Computed values

formula; symmetry; functional; result
HfZr₂S₆ (hafnium zirconium sulfide); C2/m; r2SCAN+rVV10; "first moment of the normalized hafnium partial phonon density of states 110 cm^-1; first moment of the normalized zirconium partial phonon density of states 156 cm^-1; first moment of the normalized sulfur partial phonon density of states 256 cm^-1"
Ba₃MgIrO₆ (barium magnesium iridium oxide); R3̄c; r2SCAN; "arithmetic mean of the phonon frequencies 274 cm^-1; Debye temperature from the mean phonon frequency 525 K; maximum phonon gap 14 cm^-1; vibrational zero-point energy 50.9 meV/atom; gravimetric heat capacity at constant volume (298 K) 0.319 J/g·K"
Sc3GeS2; Immm; r2SCAN; "first moment of the normalized scandium partial phonon density of states 198 cm^-1; first moment of the normalized germanium partial phonon density of states 189 cm^-1; first moment of the normalized sulfur partial phonon density of states 251 cm^-1"
beta-SrCN₂; -; r2SCAN; "first moment of the normalized strontium partial phonon density of states 129 cm^-1; first moment of the normalized carbon partial phonon density of states 845 cm^-1; first moment of the normalized nitrogen partial phonon density of states 544 cm^-1"